Computed values

When Lu substituting for Y (site 2 of 2) in Gd3YO6 (R-3) (1 in 4) is calculated with PET-OMat-S (machine-learned potential), the substitutional energy is -0.27 eV.